DFT results

crystal & space group & case & theory & remark & result \\
\hline
trigonal V2N & P-31m & In_V & r²SCAN & - & QTAIM atomic charge q(In) 0.35 e; local magnetic moment on In 0 Bohr magnetons; relaxation volume 8.2 Å³; nearest In–N separation 2.20 angstrom; nearest In–V separation 2.71 angstrom \\
beta-Ga2O3 & C2/m & In on Ga's site next to Mg on Ga's site, charge -1, on the Ga site with 6 O at 1.94 to 2.07 Å, atom: In with 6 O at 2.09 to 2.21 Å, part of the defect & r²SCAN & - & QTAIM atomic charge of In in the ground state 1.97 e \\
Si0.5Ge0.5(100)-(2×1):Cl with one Cl per dimer atom & - & In atom (in CH3In; bonded to C, and to Cl and Si of the surface) of reacted InMe3 (split into CH3ClIn (with Cl from the slab, on Si) and C2H6 (with no bond to the surface)), surface coverage 0.82 nm⁻² & r2SCAN on r2SCAN+rVV10 geometries & one random arrangement of the alloy; other products may be lower & Q_Bader of In (ground state) 1.13 e; Bader charge on core-ionised In, counting the hole's positive charge 1.32 e; Bader electron gain ΔN of the adsorbate in response to core ionization (overestimates the transferred charge) 0.64 \\
Ni2Si & Pnma & In migration by the vacancy mechanism, on Ni's site, paired with a vacancy of Ni, axes b < a < c & r²SCAN & - & Bader charge on In in the most stable configuration 0.68 e; local magnetic moment on In in the most stable configuration 0 Bohr magnetons; relaxation volume Ω_rel of the lowest-energy state 6.3 Å³; minimum In-Ni distance in the ground state 2.56 angstrom; minimum In-Si distance in the ground state 2.63 angstrom \\
an extra In atom in amorphous La2Si2O7 & - & charge +1, mean over cells & r²SCAN & a learned potential made the glass & Bader charge of In at the start of migration 0.82 e; net spin moment at the start of migration 0.0 Bohr magnetons; distance from In to its nearest atom at the start of migration 2.24 angstrom; E_strain of the glass (initial state of migration) 2.00 eV \\
bare InP(110) & - & surface In atom (bonded to 3 P, and to N of the adsorbate; 0.1 Å below the adsorbate-free surface's top heavy atom) beside the adsorbed product of the step Ti(NMe2)4 → Ti(NMe2)3* + NMe2*, coverage 0.68 per nm² & r2SCAN on r2SCAN+rVV10 geometries & the product may have lower forms & Q_Bader of In (ground state) 1.12 e; Bader charge on core-ionised In, counting the hole's positive charge 1.30 e \\
indium interstitial in amorphous HfO2 & - & charge state +2, averaged over the lowest-energy site in each cell & r²SCAN & a learned potential made the glass; charge or spin leaves the guest in some cells & electrons lost by In according to Bader charge analysis 1.54 e; total spin magnetic moment 1 Bohr magnetons \\
ZrC & Fm-3m & In migration by the vacancy mechanism, on Zr's site, paired with a vacancy of Zr & r²SCAN & - & Bader charge on In in the most stable configuration 0.66 e; local magnetic moment on In in the most stable configuration 0 Bohr magnetons; relaxation volume Ω_rel of the lowest-energy state -2.3 Å³; minimum In-C distance in the ground state 2.39 angstrom \\
hydroxylated cubic bixbyite In2O3(111) (3.4 bridging OH/nm²) & - & surface In atom (bonded to 5 O; 1.5 Å below the adsorbate-free surface's top heavy atom) beside the adsorbed product of the step O-InMe2* + H2O2 → O-InMe(OMe)* + H2O (earlier: InMe3 binds at O-H and loses Me as CH4), surface coverage 0.56 nm⁻² & r2SCAN on r2SCAN+rVV10 geometries & the product may have lower forms & Q_Bader of In (ground state) 1.88 e; Bader charge on core-ionised In, counting the hole's positive charge 2.28 e \\
indium interstitial in amorphous Ru50Zr50 & - & initial guess: largest voids, structure relaxed, mean across sites & r²SCAN & a learned potential made the glass & net atomic charge of In from Bader analysis, saddle point of the easiest hop -0.50 e; VB(In) at the TS of the lowest-Ea hop 23.5 Å³; magnetic moment on In at the transition state for the lowest-energy-barrier hop 0 Bohr magnetons; nearest-neighbor distance of In at the saddle point of the lowest-barrier hop 2.68 angstrom \\
CuAu-I ordered GaInAs2 & P-4m2 & Ag_Ga, In and Ga in alternate (001) planes (the real alloy is mostly random), charge -2, atom: In with 4 As at 2.58 to 2.64 Å, 4.2 Å from the defect & r²SCAN & - & QTAIM atomic charge of In in the ground state 0.70 e; Bader charge difference Δq of In (defective minus pristine crystal) -0.01 e \\
MoP & P-6m2 & In migration by the interstitial mechanism & r²SCAN & - & QB(In, TS) from Bader charge analysis 0.16 e; m_In at the TS 0 Bohr magnetons; defect relaxation volume in the saddle-point configuration 27.1 Å³; shortest In-P interatomic distance at the saddle point 2.28 angstrom; shortest In-Mo interatomic distance at the saddle point 2.55 angstrom \\